- tungsten molybdenum vanadium telluride (WMo$_{2}$VTe$_{8}$) (Pmm2), neutral Te vacancy (site 3 of 4), 24-atom cell: PBEsol+DMFT largest unscreened (instantaneous) d-shell local moment 2.243 Bohr magnetons